DFT results

We ran r2SCAN on CoCu$_{3}$S$_{4}$ (I$\bar{4}$2m, tetragonal) and found that its ΔH$_{f}$ is -0.34 eV per atom.
We ran r²SCAN+rVV10 on BiHfSn (P4/nmm, tetragonal) and found that its ΔH$_{f}$ is -0.27 eV per atom.
When GaNa$_{4}$Rh$_{3}$S$_{8}$ (R$\bar{3}$m, rhombohedral) is calculated with r2SCAN, the ΔH$_{f}$ is -0.97 eV per atom.
We ran r2SCAN on Cs$_{4}$F$_{12}$RbZn$_{3}$ (Im$\bar{3}$m, cubic) and found that its ΔH$_{f}$ is -2.69 eV per atom.
We ran r2SCAN on Cu$_{4}$GaSn (Cmcm, orthorhombic) and found that its ΔH$_{f}$ is -0.04 eV per atom.
We ran r2SCAN on PdV (P4/mmm, tetragonal) and found that its ΔH$_{f}$ is -0.22 eV per atom.
When TlLa2NiO6 (P21/c) is calculated with r²SCAN+U, the ΔH$_{f}$ is -2.34 eV per atom.
We ran r2SCAN on Na4Au2BiAs (Amm2) and found that its ΔH$_{f}$ is -0.51 eV per atom.
When RuBr3Cl (Cmcm) is calculated with r²SCAN+rVV10, the ΔH$_{f}$ is -0.47 eV per atom.
We ran r²SCAN+rVV10 on La4GaSe3 (Pm-3m) and found that its ΔH$_{f}$ is -1.91 eV per atom.
When F$_{7}$NbRb$_{3}$ (Cm, monoclinic) is calculated with r2SCAN, the ΔH$_{f}$ is -3.18 eV per atom.
When AsBaGa$_{2}$ (Cm, monoclinic) is calculated with r²SCAN+rVV10, the ΔH$_{f}$ is -0.70 eV per atom.